Simulation summary

1. NaNdO2 (space group I41/amd): DFT (PBEsol) lattice constant a 4.693 Å, lattice constant c 10.68 Å, density 5.627 g/cm³, mean distance to the nearest neighbour 2.350 Å, shortest distance between two atoms 2.344 Å; vs experimental value: a = 4.741, c = 10.862 Å (tetragonal α-LiFeO2 structure)
2. (1 1 0)-oriented TiIr8 surface (space group I4/mmm, #139), t_film = 23.0 Å: r2SCAN meta-GGA theoretical band gap 0.00 eV
3. BaTiO3 (space group C222_1, #20), substitutional Cs impurity at the Ba site (site 1 of 2), site fraction 1/6: MACE-MPA-0 (machine-learned potential) substitution energy 4.52 eV
4. NiNbGe2 (space group P4/nmm, #129): HSE06 hybrid DFT theoretical band gap 0.00 eV
5. MnAl (space group Pm-3m, #221), substitutional Ni impurity at the Mn site, site fraction 1/16: rev-vdW-DF2 density of states within about 0.4 eV of the Fermi level 1.088 states/eV per atom, spin polarisation near the Fermi level -52.51 %, net spin moment of the cell 29.6 μB, largest spin moment on one atom 2.409 μB
6. Y3Pt2Ni, (110)-oriented slab, around 12 Å thick, {110} surface in the parent cubic setting, substitutional Au on the outermost Pt sites: DFT (PBEsol) (remark: doubtful) density of states within about 0.2 eV of the Fermi level 0.590 states/eV per atom
7. CaPtPdIn (space group F-43m, #216): DFT (PBEsol) volume 18.5 Å³/atom
8. ordered W0.5Mo0.5S1.5Se0.5 (space group Pmc2_1, #26), isolated sheet, number of layers: 2: HSE06+D3 mean distance to the nearest neighbour 2.404 Å, height between the outermost atoms 9.646 Å, mean spacing of the layers 6.389 Å
9. Mg2ScZn (space group F-43m, #216), neutral missing Mg atom (next to 4 Mg and 4 Sc), pure-element reservoirs, 32-atom supercell: DFT-LDA (remark: doubtful: it includes the strain energy of another functional's geometry) formation energy 0.35 eV
10. CuAg2O (space group C2/m, #12): HSE06 hybrid DFT formation energy -0.05 eV/atom
11. Ba2Au3 (space group R-3m), (10-11) surface, 12.2 Å film: r2SCAN meta-GGA surface energy 0.67 J/m2
12. MgHfRh4Zn2 (space group P4/mmm, #123), neutral missing Zn atom (site 2 of 2), pure-element reservoirs, 32-atom supercell: rSCAN (remark: doubtful: it includes the strain energy of another functional's geometry) formation energy 3.05 eV
13. Cu2CdSnSeTe3 (space group Cm, #8), substitutional Co impurity at the Cu site, site fraction 1/8: DFT-LDA (remark: doubtful: the moment doesn't fit the electron count, so bands are partly filled on this k-mesh) net spin moment of the cell 2.211 μB, largest spin moment on one atom 1.778 μB
14. YBi2ScO6 (space group P1, #1): r2SCAN meta-GGA density 7.061 g/cm³, mean distance to the nearest neighbour 2.149 Å, lattice constant a 6.710 Å, lattice constant b 6.728 Å, lattice constant c 6.788 Å, mean distance from Y to its 6 nearest neighbours 2.305 Å
15. (0 1 0)-oriented MnFeB2 surface (space group Amm2, #38), t_film = 4.3 Å: HSE06 hybrid DFT net magnetic moment 1.39 μB/atom
16. Zn2SiO4 (space group I-42d, #122): mBEEF theoretical widest gap near the Fermi level 3.667 eV, theoretical gap between filled and empty levels 3.667 eV; vs experimental value: Zn2SiO4 (willemite, R-3): band gap = 5.4 eV